DFT results

bare GaN(10-10), ordered monolayer of the alcohol C8H18O (R-OH → RO* + H*, R = octyl, H* on a surface anion), 3.04 molecules per nm², 1 per cell by BEEF-vdW on rev-vdW-DF2 geometries (remark: not checked against measurements) → monolayer formation energy per molecule from the uncoated substrate and the vapor (negative values favorable) -2.79 eV
In-Ga-Zn oxide (amorphous, 2:3:1 metal atomic ratio), In atom (bonded to 5 O; 2.99 Å from the defect) at an O vacancy (charge +2; the missing O was bonded to 2 In and 2 Zn; nearest metals In at 1.8 Å, Zn at 2.0 Å, Zn at 2.3 Å, In at 3.0 Å and Ga at 3.3 Å) by r2SCAN meta-GGA (remark: not checked against measurements; a learned potential made the glass; without the cell's charged background, about 0.2 eV higher per unit of positive charge; with the core hole its sign may differ) → initial-state chemical shift of the In 1s binding energy from its mean in the defect-free film 0.26 eV, defect-induced initial-state shift in the In 1s binding energy of the same atom 0.16 eV
bare (111)-oriented platinum surface, ordered monolayer of the carboxylic acid C12H22O2 (R-COOH → RCOO* + ½ H2, R = undec-10-enyl), 3.75 molecules/nm², 1 per cell by optB88-vdW on rev-vdW-DF2 geometries (remark: this kind of calculation missed its lab check; such changes were mostly too negative; noisy by about 0.05 eV) → work function shift ΔΦ on coating -1.64 eV
ZrHfO₄ [Pc, No. 7], substitutional W impurity at the Hf site complexed with an O interstitial, polar orthorhombic phase, Hf and Zr in alternate (001) planes, charge -1, spin 1/2, about C1 symmetry, nucleus: Hf with 7 O at 2.02 to 2.35 Å, 3.66 Å from the atom with the most spin by r2SCAN on HSE06 geometries (remark: hardly checked against measurements for such a metal; the isotropic part lacks core polarization) → isotropic component of the ¹⁷⁷Hf hyperfine tensor 8.79 MHz, axial part (A∥ − A_iso)/2 of the ¹⁷⁷Hf hyperfine tensor 0.47 MHz
α-Al₂O₃(0001), initially bare, with O replaced by 2 F at 2.9 per nm², recoil ejection of F from the surface, T = 0 K, cell area A = 1.37 nm², outward recoil ⊥ surface, F bound to 2 substrate Al atoms, height −0.32 Å relative to the topmost atom by r2SCAN molecular dynamics (remark: not checked against measurements) → residual outward Ek of escaped F (est., E_recoil = 11.06 eV) 1.62 eV
reaction Rh(C2H4)2(acac)* → Rh(C2H4)(acac)* + C2H4* on Rh(111) precovered with 10.2 H per nm², 1.57 nm² cell, acac: acetylacetonate by harmonic transition-state theory on RPBE//rev-vdW-DF2 (remark: DFT didn't follow the whole path; may be too fast, as any rise to the separated fragments isn't counted) → decadic logarithm of the reactive sticking coefficient at 300 °C in the absence of blocking by the layer -16.6
In-Zn-O in the amorphous phase (In:Zn at. ratio 2:1), In atom (neighbours O at 2.06, 2.06, 2.19 and 2.20 Å; nearest metal Zn at 2.73 Å; 1.78 Å from the defect) with the most spin in its sphere at an O vacancy with one H 2.6 Å away (charge 0; as H on metal; the missing O was bonded to 3 In and 1 Zn; the metals nearest to the vacant site are In at 1.8 Å, Zn at 1.9 Å, In at 2.2 Å, In at 2.7 Å and In at 3.4 Å) by r2SCAN meta-GGA (remark: a learned potential made the glass; the structure isn't a minimum in HSE06; it may ionize in a larger cell; this form is never the stable one in HSE06) → s-like net spin within the atom's PAW radius 0.057 electrons, p component of the local spin magnetization in the PAW sphere 0.079 electrons, d-projected spin population within the atomic PAW sphere 0.014 electrons
single Ca atom on freestanding monolayer 1H-MoTe₂ with a V_Mo defect, at the saddle point for penetration through the sheet by r2SCAN+rVV10 → magnitude of z relative to the sheet midplane 2.31 Å, QTAIM charge of Ca 1.41 e, Hirshfeld magnetic moment of Ca 0.00 Bohr magnetons, net magnetic moment (spin) 0.0 Bohr magnetons, closest Ca–Te distance 2.80 Å, sheet deformation energy 2.09 eV
β-Si₃N₄(0001) slab terminated by 6.0 OH and 6.0 NH per square nanometer of surface, N atom (in C16H40N4Ta, which has no bond to the surface; bonded to H, 2 C and Ta; donating an H bond to O) of reacted Ta(NtBu)(NEt2)3 (turned into C16H40N4Ta (with H from the slab, with no bond to the surface)), coverage 0.67 × 10¹⁴ cm⁻² by PBEsol ΔSCF on r2SCAN+rVV10 geometries (remark: its lab check passed, but had no case like this; the surface is metastable, as it has a lower form; other products may be lower) → N 1s BE (vs. E_vac of the adsorbate-free surface, one-point calibration to experiment) 405.31 eV, ΔBE(N 1s) vs. the substrate peak 2.39 eV
polar Pca2_1 Hf₀.₅Zr₀.₅O₂(001) slab between the (110) faces of two molybdenum electrodes shorted together, 8 cation planes thick, ordered alloy, bcc Mo strained to fit the film, abrupt single-domain model, polarization counted from cubic fluorite, with Zn in place of all the outermost cations and 1 O removed for each outermost cation at its top interface, polarized away from the top interface, at the interface that the polarization points away from by r2SCAN+rVV10 (remark: not checked against measurements; the film reconstructed here) → areal density of contacts between oxygen in the film and molybdenum in the electrode 13.9 per nm², shortest contact distance between film O and electrode Mo atoms 2.02 Å, mean contact distance d(O_film–Mo_electrode) 2.09 Å, areal density of contacts between zinc in the film and molybdenum in the electrode 22.7 per nm², shortest contact distance between film Zn and electrode Mo atoms 2.58 Å, mean contact distance d(Zn_film–Mo_electrode) 2.80 Å
substitutional Ag on the Ta site 0.6 Å below the N-terminated ε-TaN(101̄1) surface, structural relaxation displaces silver from the site by RPBE on rescaled rev-vdW-DF2 geometries (remark: the same calculation in rev-vdW-DF2 missed its lab check on pure metals; metastable, as the impurity lies lower away from the site) → substitutional energy of Ag at the Ta site (μ_Ag and μ_Ta from the pure solids) 1.96 eV
cubic In₂O₃, substitutional Mg impurity at the In site complexed with a substitutional Sn impurity at the In site, 0 charge state, on two indium sites, one coordinated by 6 O at 2.13 to 2.23 Å and the other by 6 O at 2.18 Å by r2SCAN meta-GGA (remark: such values missed their lab check, which had only other elements) → initial-state In 3d core-level binding-energy shift relative to the perfect crystal, averaged over 2 atoms 2.9 Å from the defect center 0.01 eV, initial-state In 3d core-level shift ΔEB with respect to the perfect crystal for the atom at 3.9 Å from the defect centre -0.13 eV, initial-state In 3d core-level shift ΔEB with respect to the perfect crystal for the atom at 4.5 Å from the defect centre -0.16 eV
In-Ga-Zn oxide (amorphous, 1:2:1 metal atomic ratio), O atom (bonded to 4 In at 2.10 to 2.23 Å), no defects, quench #5 by r2SCAN with semicore states (remark: such values missed their lab check; a learned potential made the glass) → ¹⁷O NMR quadrupolar coupling parameter C_Q -2.32 MHz
MgO(100) with each replaced O exchanged for 2 Cl, 0.7 per nm², starting from the bare surface, recoil ejection of Cl from the surface, outward normal impulse on an outermost chlorine atom bound to the surface via 2 magnesium neighbors, recoil energy 5.393 eV, one trajectory in a 1.41 nm² simulation cell at 0 K by r2SCAN molecular dynamics → potential energy gained by the system at time 9.72 fs 0.41 eV, potential energy gained by the system at time 20.41 fs 1.03 eV, potential energy gained by the system at time 29.93 fs 1.44 eV, potential energy gained by the system at time 42.03 fs 1.85 eV
wurtzite AlN [P63mc], Zr on Al's site, charge -1, 2 unpaired electrons, no free-carrier scattering, 1e20 defects/cm³ by r2SCAN + T-matrix and Boltzmann transport (remark: this method missed its lab check on dopants that give free carriers; the defect's scattering is probably a little low; leaves out scattering by the defect's spin or reorientation) → average defect scattering rate of 2 THz phonons from the force-constant difference alone 1.4 ns⁻¹, average defect scattering rate of 3 THz phonons from the force-constant difference alone 10 ns⁻¹, average defect scattering rate of 4 THz phonons from the force-constant difference alone 56 ns⁻¹, average defect scattering rate of 6 THz phonons from the force-constant difference alone 210 ns⁻¹, average defect scattering rate of 8 THz phonons from the force-constant difference alone 130 ns⁻¹, average defect scattering rate of 12 THz phonons from the force-constant difference alone 110 ns⁻¹
adsorbate-free Cu₂O(111), etch step HBr(g) → Br (on 1 Cu) + H (on 1 O), with the surface's Cu-Cu formed, and Cu-Cu parted (HBr splitting its H-Br bond, starting over Cu and O), simulation box with 1.24 nm² in-plane area by r2SCAN+rVV10 (remark: not checked against measurements; no saddle was found; the surface is metastable, as it has a lower form) → Ea from the start of the path 0.00 eV
reaction Ni(tmeda)Cl2* → Ni(CH3N(CH3)CH2CHN(CH3)CH3)Cl2* + H* on Ni(111), tmeda: tetramethylethylenediamine by r2SCAN+rVV10//rev-vdW-DF2 (remark: the same calculation in rev-vdW-DF2 missed its lab check; may be bound too weakly, as this method favours another spin; the barrier may be far too high, as the path may not begin at the reactant's lowest pose; it probably has a faster way to split; only an estimate, as no saddle converged) → barrier height from the adsorbed reactant to the transition state 1.49 eV, transition-state energy relative to the gas-phase reactant -0.89 eV
In-Ga-Zn oxide (amorphous, 1:1:4 metal atomic ratio), Zn atom (with a share of the trapped electrons; neighbours O at 1.95, 2.00 and 2.09 Å; nearest metal Zn at 2.59 Å; 4.69 Å from the defect) at interstitial H (charge -1; as a hydroxyl; nearest metals Zn at 2.3 Å, Zn at 2.5 Å, Zn at 2.5 Å, Zn at 2.6 Å and Ga at 2.9 Å) by r2SCAN meta-GGA (remark: a learned potential made the glass; it may ionize in a larger cell; metals trap two of the electrons, and in HSE06 such forms are almost never as stable as charge +1; includes a lasting rearrangement of the glass) → change in atomic-sphere s occupancy Δns (same atom, with the defect minus without) 0.07
α-quartz SiO2 [P3221], B on Si's site next to Mg on Si's site, in its lowest form at each charge by HSE06 hybrid DFT (remark: energies and stresses disagree on it; not checked against measurements) → relaxation volume for q = -2, EF at the VBM 5.5 Å3, relaxation volume ΔV_rel of the -2 charge state, Fermi energy at the conduction band edge -28.2 Å3
monoclinic ZrO₂(1̄11) hydroxylated to 4.5 bridged OH groups/nm², Ti atom (in C6H18N3Ti; bonded to 3 N, and to 2 O of the surface) of the adsorbed product of the step O-H* + Ti(NMe2)4 → O-Ti(NMe2)3* + HNMe2, coverage 0.75 × 10¹⁴ cm⁻² by r2SCAN ΔSCF on r2SCAN+rVV10 geometries (remark: its lab check passed, but had no case like this; its calibration, in a metal, may not carry over; the product may have lower forms; less sure for a transition metal in a compound) → Ti 2p3/2 BE (vs. E_vac of the adsorbate-free surface, one-point calibration to experiment) 460.80 eV
free-standing (101) slab of tetragonal (P42/nmc) ZrO₂ with 6 cation layers, indices based on a 3.6 × 3.6 × 5.2 Å unit cell, no adsorbates, 2 In_Zr + 1 V_O per 45 Å² cell, dopants at the slab center by r2SCAN+rVV10 (remark: not checked against measurements; the doped film is only metastable) → average bond-vector change from doping in the 1-from-surface cation layer, both-face mean 0.21 Å, average bond-vector change from doping in the 2-from-surface cation layer, both-face mean 0.28 Å, average bond-vector change from doping in the 3-from-surface cation layer, both-face mean 0.23 Å
trivalent Si center back-bonded to two Si atoms and one O atom near the Si(001)/HfSiO₄ interface, 0.7 Å into the Si from interface 1, the upper (001) face of Si against HfSiO4, total charge 0, reaction: Si-H + H′2 → Si-H′ + HH′ by r2SCAN + transition-state theory with a kT/h prefactor (remark: one path at one site in one model; the products have a lower arrangement; the same calculation in HSE06 missed its lab check) → decadic logarithm of the ZPVE-corrected rate constant of the reverse reaction in s⁻¹ at 125 °C -11.1, decadic logarithm of the ZPVE-corrected rate constant of the reverse reaction in s⁻¹ at 400 °C -1.1
rhombohedral BaTiO3 [R3m], K on Ba's site by DD-RSH-CAM → d_min(K–O), q = +1 2.55 Å, distance of the K atom from the lattice site, charge +1 0.10 Å, d_min(K–O), q = -1 2.78 Å, distance of the K atom from the lattice site, charge -1 0.03 Å
diamond cubic Si, Se substitutional complexed with a Sn substitutional, charge +1, spin 1/2, about C3v symmetry, nucleus: Si with 4 Si at 2.36 Å, 5.81 Å from the atom with the most spin, mean of 6 alike by HSE06 hybrid DFT (remark: probably depends on the cell's size; the isotropic part lacks core polarization) → ²⁹Si isotropic hyperfine coupling constant -16.2 MHz, b(²⁹Si) (A∥ = a + 2b) -0.50 MHz
In-Ga-Zn oxide (amorphous, 3:1:1 metal atomic ratio), H atom (of a hydroxyl; nearest O at 1.031 and 1.44 Å; its O has Zn at 2.01 Å (which has 4 O), Zn at 2.13 Å (4 O), In at 2.28 Å (5 O)) at interstitial H (charge -1; as a hydroxyl; nearest metals Zn at 2.3 Å, In at 2.5 Å, Zn at 2.5 Å, In at 2.7 Å and In at 3.0 Å) by LAK on r2SCAN geometries (remark: such values missed their lab check, which had only other elements; a learned potential made the glass; metals trap two of the electrons, and in HSE06 such forms are almost never as stable as charge +1) → NQCC C_Q for ²H 0.127 MHz, EFG asymmetry parameter η 0.13
the aqueous oxidation of the Ge-Si bond of GeH3-SiH3 (a cluster model of SiGe) by peracetic acid with HF, 3 further explicit waters, etchant at 1 mol/L, its parts already together, one-step oxidation by LC-ωPBE-D3(BJ)/SMD//B3LYP-D4 (remark: this method missed its lab check; ωB97M-V's barriers for Ge and SiGe are far above those from measured etch rates) → ΔG‡(25 °C, largest rise from reactants or any earlier minimum) 138.0 kJ mol⁻¹, log10 k (Eyring, per bond, k in s⁻¹, 25 °C, 1 M preassociated etchant) -11.4
gas-phase reaction SnCl₂ + CH₃SH → Sn(CH₃S)Cl + HCl by ωB97M-V//ωB97X-D3(BJ) (remark: this method missed its lab check on activation energies; the saddle lies below the separated products) → ΔH‡(298 K) relative to separated reactants on the singlet surface 14.5 kJ mol⁻¹
F⁻-induced scission of the Ti–O bond of TiF₃-OSi(OH)₃ (a model cluster for Ti silicate) in water, +3 explicit H₂O, c(etchant) = 1 mol/L, metal first coordinates the entering group, alternative to the most favorable path found by ωB97M-V/SMD//B3LYP-D4 (remark: this method missed its lab check; the vibrations don't confirm a saddle; the metal has fewer neighbors than in many solids, so may react far more easily than its film; the metal may hold too few waters; ωB97M-V's barriers on metals are below measured ones; forms with a further bridge, which can be much lower, were left out) → ΔG‡(25 °C, largest rise from reactants or any earlier minimum) 46.5 kJ mol⁻¹
a bilayer of GaSe-type Ga2SSe (S-Ga-Ga-Se from the bottom) on ZrS2 sliding from AbC AccA to AbC BaaB stacking, sites lettered from the bottom, anions in capitals, strained to a common lattice by rev-vdW-DF2 (remark: not checked against measurements; sensitive to the choice of valence shells) → interlayer binding energy (in AbC AccA stacking) 17.13 meV/Å², sliding barrier per unit cell out of AbC AccA stacking 19.30 meV per unit cell, areal sliding barrier from AbC AccA stacking 1.649 meV/Å², ΔE_slide out of AbC BaaB stacking 7.77 meV per unit cell, max. interlayer shear stress leaving AbC AccA stacking 343 MPa
hydroxylated m-HfO₂(1̄11), OH_t = 2.3 nm⁻² and OH_br = 2.3 nm⁻² (t = terminal, br = bridging), reaction Cr(CO)6 → Cr(CO)5* + CO (neutral ligand's displacement), slab model with a 1.31 nm² lateral cell by r2SCAN+rVV10 → d(Cr–O) at the TS (bond formed) 2.86 Å, R(Cr-C) in the transition-state geometry, bond broken 2.91 Å, lower-bound estimate of the transition structure's imaginary frequency 127 1/cm
β-SiC, Si interstitial, N↑ − N↓ equivalent to 1 μB at q = +1 and 0 μB at q = 0 by HSE06 hybrid DFT (remark: one charge is never the lowest (negative U); such values missed their lab check) → lattice relaxation energy in charge state +1, starting from the relaxed structure of charge state 0 0.30 eV, Huang-Rhys parameter for charge state +1, from the relaxed geometry of charge state 0 4.1, energy of the effective phonon mode at charge +1, 1D configuration coordinate for the +1/0 transition 64 meV, lattice relaxation energy in charge state 0, starting from the relaxed structure of charge state +1 0.28 eV, Huang-Rhys parameter for charge state 0, from the relaxed geometry of charge state +1 3.9, energy of the effective phonon mode at charge 0, 1D configuration coordinate for the +1/0 transition 62 meV
the gas-phase protolysis MoO2(acac)2 + HCOOH → MoO2(HCOO)(acac) + Hacac, Hacac: acetylacetone (enol), acac: acetylacetonate by PBE0-D3(BJ)//ωB97X-D3(BJ) (remark: the same calculation in ωB97M-V missed its lab check on activation energies; the saddle lies below the separated products) → ΔH‡(298 K) relative to separated reactants on the singlet surface -15.0 kJ mol⁻¹